DFT results

We ran GGA-PBEsol on PbSn in Pm-3m (remark: doubtful) and found that its relative energy vs. the F222 polymorph is -19.52 meV atom⁻¹. We ran PET-OMat-S+D3(BJ) (machine-learned potential) on W3MoS8 in P-6m2 (+2.4% (0001) biaxial strain, out-of-plane dimension fixed) and found that its E_strained − E_unstrained is 16.86 meV atom⁻¹ and its direction-averaged in-plane stress σ_ip (positive for tension) is 6.155 GPa. When NiSn3P4 in I-42m is calculated with DFT-LDA (remark: doubtful), the electronic density of states near the Fermi level (within about 0.2 eV) is 0.081 states/eV per atom. We ran r²SCAN+D4 on MgZn6O7 in Imm2 (+2% biaxial strain parallel to (001)) and found that its electron effective mass m* is 0.21 m₀. We ran GGA-PBE on Cd3Hg2Te5 in R3m (+1% biaxial strain parallel to (100)) and found that its E_strained − E_unstrained is 0.980 meV atom⁻¹ and its direction-averaged in-plane stress σ_ip (positive for tension) is 0.538 GPa. We ran GGA-PBE on Li2PNbS6 in R3 and found that its atomic volume is 22.5 Å³/atom. We ran GGA-PBEsol on β-cobalt and found that its unit cell dimension a is 3.462 Å, its density is 9.433 g/cm^3 and its ⟨d_NN⟩ is 2.448 Å. In the lab, it shows a = 3.552 Å (α, fcc, phase stable above 400 C) and a density of 8.8 g/cm³ (fcc, 298 K). We ran MACE-MPA-0 (machine-learned potential) on E-phase TiNiSi (under uniaxial strain of +3% in the [010] direction) and found that its E_strained − E_unstrained is 5.019 meV atom⁻¹ and its uniaxial stress (tension positive) is 4.035 GPa. When SnCd3Zn4O8 in Cm is calculated with r²SCAN, the orientationally averaged effective hole mass (harmonic average) is 1.039 m₀. We ran GGA-PBEsol on Lu4Ti3O12 in R-3 (at p = 8 GPa) and found that its atomic volume is 10.5 Å³/atom. We ran GGA-PBE on wurtzite zinc oxide in P6_3mc (under uniaxial strain of -1% in the [0001] direction) and found that its computed energy band gap is 0.74 eV. Measurements on unstrained ZnO (wurtzite, P63mc) find a band gap of 3.2 eV. We ran HSE06@PBE on InGaAl2O6 in Cm (+4.5% biaxial strain in the (100) plane, other dimensions held) and found that its computed direct band gap is 4.023 eV. When Hf2SiGe in Pmmm is calculated with MACE-MPA-0 (machine-learned potential) (remark: without LO-TO splitting), the highest optical phonon frequency at Γ is 293 cm-1. When Al2PAs in R3m (+2.25% biaxial strain in the (11-20) plane) is calculated with GGA-PBE, the E_strained − E_unstrained is 10.84 meV atom⁻¹ and the direction-averaged in-plane stress σ_ip (positive for tension) is 3.394 GPa. We ran r²SCAN on SiGe5N8 in Pm (+1.6% biaxial strain in the (001) plane, other dimensions held) and found that its ⟨d_NN⟩ is 1.822 Å, its minimum first-shell coordination distance d_min of Si is 1.746 Å and its largest Si–ligand distance in the first coordination shell is 1.804 Å. When CrVBi2 in P-3m1 is calculated with PET-OMat-S (machine-learned potential), the compression modulus is 72 GPa.